DFT results

With PBE0-D3(BJ), we obtain for the gas-phase reaction BCl2 → BCl + Cl a B-L bond length in the reactant (L = leaving ligand, bound through Cl) of 1.719 Å, an overall Wiberg-Mayer bond order between the leaving ligand and the rest of the complex of 1.35, an inverse compliance constant of the breaking bond of 373 N/m, a Bader fragment charge of the leaving ligand before dissociation of -0.71 e and an electronic bond dissociation energy without fragment relaxation of 375 kJ/mol.
With PBE0-D3(BJ), we obtain for the gas-phase reaction BCl2(Me-amd) → BCl(Me-amd) + Cl (Me-amd: N,N'-dimethylacetamidinato) a B-L bond length in the reactant (L = leaving ligand, bound through Cl) of 1.819 Å, an overall Wiberg-Mayer bond order between the leaving ligand and the rest of the complex of 1.00, an inverse compliance constant of the breaking bond of 251 N/m, a Bader fragment charge of the leaving ligand before dissociation of -0.73 e and an electronic bond dissociation energy without fragment relaxation of 493 kJ/mol.
Calculations on the gas-phase reaction BCpCl2 → BCpCl + Cl with PBE0-D3(BJ) yield a B-L bond length in the reactant (L = leaving ligand, bound through Cl) of 1.754 Å, an overall Wiberg-Mayer bond order between the leaving ligand and the rest of the complex of 1.19, an inverse compliance constant of the breaking bond of 331 N/m, a Bader fragment charge of the leaving ligand before dissociation of -0.71 e and an electronic bond dissociation energy without fragment relaxation of 510 kJ/mol.
Calculations on the gas-phase reaction BCl(OiPr)2 → B(OiPr)2 + Cl with PBE0-D3(BJ) yield a B-L bond length in the reactant (L = leaving ligand, bound through Cl) of 1.780 Å, an overall Wiberg-Mayer bond order between the leaving ligand and the rest of the complex of 1.07, an inverse compliance constant of the breaking bond of 309 N/m, a Bader fragment charge of the leaving ligand before dissociation of -0.73 e and an electronic bond dissociation energy without fragment relaxation of 517 kJ/mol.